Computed values

Crystal; Space group; Case; Functional; Remark; Fault energy per unit area [mJ/m²]
zinc telluride (ZnTe); No. 216; antiphase boundary with (110) as its boundary plane, laterally shifted from the ideal geometry, under 2% biaxial tension in the fault plane; DFT (r2SCAN); not checked against measurements; 1127
trinickel silicide (Ni3Si); No. 221; antiphase boundary with (111) as its boundary plane, fault vector 1/2[1-10]; LDA on r2SCAN geometries; the same calculation in r2SCAN missed its lab check; 575